{"formula": "Ti8Ta2Al4C5Cl", "sg": "Cm", "case": "distant dopant pair", "xc": "CHGNet 0.3.0 (machine-learned potential)", "E_int of the pair (< 0 for attraction) [eV]": -0.487}
{"formula": "Pt4Ni3 intermetallic", "sg": "R3", "xc": "DFT-r2SCAN", "density of states within about 0.4 eV of the Fermi energy [states/eV per atom]": 1.019, "spin polarization near the Fermi level [%]": -52.06, "maximum local spin moment [μB]": 0.989}
{"formula": "SrPd2Zn intermetallic", "sg": "C2/m", "case": "neutral strontium vacancy (20-fold site), 36-site supercell, all Δμ = 0 relative to the elemental phases", "xc": "DFT-HSE06", "remark": "doubtful: it includes the strain energy of another functional's geometry", "defect formation energy [eV]": 1.41}
{"formula": "lanthanum ruthenium iridium boride LaRuIrB2", "sg": "I-4m2", "case": "(100) slab, t_film = 3.9 Å", "xc": "DFT-PBEsol", "density of states within about 0.2 eV of the Fermi energy [states/eV per atom]": 0.652}
{"formula": "Rh7Co intermetallic", "sg": "Fm-3m", "case": "neutral cobalt vacancy, 32 atoms per supercell", "xc": "HISS", "remark": "not the ground state", "density of states within about 0.4 eV of the Fermi energy [states/eV per atom]": 0.719, "spin polarization near the Fermi level [%]": -5.74, "maximum local spin moment [μB]": 2.466}
{"formula": "CoSeBr", "sg": "C2/m", "case": "2D form, number of layers: 4", "xc": "r2SCAN+rVV10", "remark": "doubtful", "direction-averaged hole mass m_h (harmonic mean) [m_e]": 2.634}
{"formula": "Ge3SeTe2", "sg": "P3m1", "xc": "DFT-PBEsol", "elastic stiffness c33 [GPa]": 59.66, "elastic stiffness c44 [GPa]": 41.13, "isotropic Poisson ratio (VRH)": 0.214, "longitudinal acoustic velocity (polycrystalline average) [km s⁻¹]": 3.850, "v_t (polycrystal) [km s⁻¹]": 2.321, "Debye temperature (elastic) [K]": 263.0}
{"formula": "palladium platinum fluoride PdPtF8", "sg": "Imm2", "xc": "BLYP", "remark": "doubtful", "direction-averaged hole mass m_h (harmonic mean) [m_e]": 3.231}
{"formula": "In4GaAs3Sb2", "sg": "R3m", "xc": "DFT-r2SCAN", "average volume per atom [Å³/atom]": 30.0}
{"formula": "IrCo6Ni5 intermetallic", "sg": "Immm", "xc": "DFT (LDA)", "remark": "doubtful: it includes the strain energy of another functional's geometry", "heat of formation [eV per atom]": 0.05}
{"formula": "palladium boride Pd13B2", "sg": "P-1", "case": "carbon substituting for boron, substitution level 1/4", "xc": "DFT-PBEsol", "density of states within about 0.4 eV of the Fermi energy [states/eV per atom]": 0.980}
{"formula": "Pd2Au3Sn2", "sg": "C2/m", "case": "(100) surface, 13.8 Å film", "xc": "vdW-DF3-opt2", "density of states within about 0.2 eV of the Fermi energy [states/eV per atom]": 0.269}
{"formula": "ScAgP2Se6", "sg": "P-31c", "case": "2D form, number of layers: 4", "xc": "TASK", "remark": "doubtful: the cell may not be fully relaxed", "ionization potential [eV]": 5.95}
{"formula": "Nb5VCoRh intermetallic", "sg": "Pmm2", "xc": "DFT-r2SCAN", "mass density [g/cc]": 8.771, "average distance from each atom to its closest neighbor [angstrom]": 2.571, "lattice parameter a [angstrom]": 5.050, "lattice parameter b [angstrom]": 5.065, "cell parameter along the c axis [angstrom]": 5.013, "mean bond length at the Nb site for 14-fold coordination [angstrom]": 2.931}
{"formula": "strontium lanthanum telluride SrLa4Te5", "sg": "I4/mmm", "xc": "DFT-PBEsol", "elastic stiffness c33 [GPa]": 140.8, "elastic stiffness c44 [GPa]": 10.13, "isotropic Poisson ratio (VRH)": 0.304}
{"formula": "ordered Mg0.5Hg0.5Se", "sg": "P1", "case": "zinc substituting for mercury (site 1 of 2), substitution level 1/8", "xc": "DFT-r2SCAN", "lattice parameter a [angstrom]": 4.039, "lattice parameter b [angstrom]": 6.683, "cell parameter along the c axis [angstrom]": 8.028, "mean distance between the dopant and its 3 nearest neighbours [angstrom]": 2.443, "lattice volume change on a per-atom basis [%]": -1.317}
{"formula": "RuAl2 intermetallic", "sg": "I4/mmm", "case": "palladium substituting for aluminum, substitution level 1/18", "xc": "DFT-r2SCAN", "remark": "doubtful", "substitution energy E_sub [eV]": 0.85}
{"formula": "CrCo2Zn2 intermetallic", "sg": "I4/mmm", "xc": "DFT-r2SCAN", "density of states within about 0.4 eV of the Fermi energy [states/eV per atom]": 0.683}
{"formula": "Na2HgF4", "sg": "C2/m", "case": "(001) surface, 15.3 Å film", "xc": "DFT (LDA)", "computed minimum vertical band gap [eV]": 2.368}
{"formula": "Ti5MnIr6 intermetallic", "sg": "P2/m", "xc": "MACE-MPA-0 (machine-learned potential)", "remark": "not the ground state", "bulk modulus K [GPa]": 222}
{"formula": "calcium platinum gallium phosphide Ca2Pt7GaP3", "sg": "I-4m2", "case": "neutral oxygen at an interstitial site, 26 atoms per supercell", "xc": "DFT-r2SCAN", "density of states within about 0.4 eV of the Fermi energy [states/eV per atom]": 0.321}
{"formula": "Hf2TiGeO8", "sg": "Pmmm", "case": "indium substituting for titanium, substitution level 1/4", "xc": "MS-B86bl", "remark": "doubtful: it includes the strain energy of another functional's geometry", "substitution energy E_sub [eV]": 6.62}
{"formula": "(010) CdZn3S3Se surface", "sg": "Cm", "case": "t_film = 5.9 Å", "xc": "DFT-HSE06", "computed minimum vertical band gap [eV]": 3.394}
{"formula": "ScHfCoZn intermetallic", "sg": "P4mm", "xc": "DFT-PBEsol", "net spin moment [μB/atom]": 0.08}